DFT results

Formula, Space group, Method, Result
LaNpBr₆, P-6, r2SCAN+U, magnetisation 0.19 T
BaBiVO₅, P-1, r2SCAN meta-GGA, hole mass (at 11° from c) 1.5 m_e; hole mass (at 22° from the normal to the bc plane) 3.9 m_e; hole mass (at 14° from [1−10]) 4.7 m_e